First-principles data

SCAN+rVV10 gives LuZnAl (Imma, no. 74) a formation energy per atom of -0.48 eV atom⁻¹.